DFT results

gaseous PtCl2(CO)⁻, doublet, anion of: carbonyldichloroplatinum; ωB97X-D3(BJ); Hirshfeld spin population on the carbonyl ligand: 0.06
gaseous IrCp(CO)(PMe3)⁺, doublet, cation of: carbonyl(cyclopentadienyl)(trimethylphosphine)iridium; ωB97X-D3(BJ); Hirshfeld spin population on the carbonyl ligand: 0.10; Hirshfeld spin population on the trimethylphosphine ligand: 0.07
gaseous HfCl4(CO)⁻, doublet, anion of: carbonyltetrachlorohafnium; ωB97X-D3(BJ); Hirshfeld spin population on the carbonyl ligand: 0.58
gaseous GaBr3(CO)⁻, doublet, anion of: tribromo(carbonyl)gallium; ωB97X-D3(BJ); Hirshfeld spin population on the carbonyl ligand: 0.74